Crystal; Functional; Remark; Segregation energy (from the like site 4.4 Å deep, negative if this site is favored) [eV]
substitutional As at the Si site 3.0 Å below the Co/Si-terminated CoSi(100) surface; RPBE on rescaled rev-vdW-DF2 geometries; the same calculation in rev-vdW-DF2 missed its lab check on pure metals; -0.09